At the r²SCAN level, Ho3Pd4Ge4 (space group Immm) shows a density of 9.95 g/cm³, an energy above competing phases of -8 meV/atom and a states at Fermi level of 0.57 per eV per atom.
According to r²SCAN, In2MoO6 (space group P4_2/mnm) has a density of 6.33 g/cm³, an energy above competing phases of 79 meV/atom and a cohesive energy of 4.95 eV/atom.
At the r²SCAN level, LaPd5 (space group P6/mmm) shows a density of 10.06 g/cm³, an energy above competing phases of -36 meV/atom, a cohesive energy of 4.66 eV/atom and a states at Fermi level of 1.00 per eV per atom.
According to r2SCAN+rVV10, Ba4Pt2Br (space group R-3m) has a density of 6.20 g/cm³, an energy above competing phases of -11 meV/atom, a cohesive energy of 4.36 eV/atom and a states at Fermi level of 0.44 per eV per atom.
At the r²SCAN level, low-temperature monoclinic bismuth(III) phosphate shows a density of 6.80 g/cm³, an energy above competing phases of -89 meV/atom and a cohesive energy of 4.91 eV/atom. In experiments on BiPO4 (P21/m), the density is 6.323 g/cm³.
At the GGA-PBEsol level, Ba4Nb2O9 (space group P-62m) shows a density of 5.76 g/cm³ and an energy above competing phases of 15 meV/atom.
According to r²SCAN, HfNb5C4 (space group C2/m) has a density of 8.59 g/cm³, an energy above competing phases of 70 meV/atom, a cohesive energy of 7.55 eV/atom and a states at Fermi level of 0.37 per eV per atom.
At the r²SCAN level, Lu2O2(O2) (space group C2/m) shows a density of 9.47 g/cm³, an energy above competing phases of 25 meV/atom and a cohesive energy of 6.53 eV/atom.
At the r²SCAN level, Fe2Co3Ga (space group P-3m1) shows a density of 8.70 g/cm³, an energy above competing phases of -5 meV/atom, a cohesive energy of 4.63 eV/atom and a states at Fermi level of 0.19 per eV per atom.
According to r²SCAN, Ti5P3 (space group Pnma) has a density of 4.70 g/cm³, an energy above competing phases of 22 meV/atom, a cohesive energy of 5.42 eV/atom and a states at Fermi level of 0.56 per eV per atom. Measurements on Ti5P3 (P63/mcm) find a density of 4.69 g/cm³ (crystal or theoretical maximum density).
At the r2SCAN+rVV10 level, Nd4GaTe3 (space group P2/c) shows a density of 6.86 g/cm³, an energy above competing phases of 0 meV/atom and a states at Fermi level of 0.32 per eV per atom.
According to r²SCAN, SrWN3 (space group P1) has a density of 7.25 g/cm³, an energy above competing phases of 51 meV/atom and a cohesive energy of 5.65 eV/atom.